Simulation summary

ZrTiO4 (Pmn21) by DFT-PBEsol → enthalpy of formation -3.23 eV atom⁻¹; vs measured: ZrTiO4 (Pbcn): formation enthalpy -2024.1 kJ/mol (298 K)